clean Ru(0001) surface, C atom (in C11H13Hf; bonded to H, 2 C and Hf; one of 8 alike) of reacted HfCp2Me2 (split into C11H13Hf (on Ru) and CH3 (on Ru)), adsorbed at a surface density of 0.99 × 10¹⁴ per cm² by r2SCAN ΔSCF on r2SCAN+rVV10 geometries (remark: not checked against measurements; other products may be lower; a charge-transfer final state, so the main line may lie higher) → core-level C 1s binding-energy shift (relative to C bonded to H, 2 C and Hf in gaseous HfCp2Me2, after adding the adsorbate-free surface's work function) -0.20 eV, final-state (screening) part of the C 1s shift (relative to C bonded to H, 2 C and Hf in gaseous HfCp2Me2, after adding the adsorbate-free surface's work function) -2.11 eV